Sc2NiAl3 [P-3m1] by PET-OMat-S (machine-learned potential) (remark: doubtful: the cell and its end members may not have kept one structure) -> energy relative to the composition-weighted average of ScAl and NiAl in their Pm-3m forms 143.2 meV/atom